NaF3 (11-20) in R-3m, #166, 3.7 Å thin film by HSE12 -> ionization potential 10.36 eV